* In2SeS5 (space group P1): optB86b-vdW (remark: doubtful: it includes the strain energy of another functional's geometry) ΔE$_{mix}$ vs. P1 InSe$_{3}$ and P1 InS$_{3}$ -2.595 meV per atom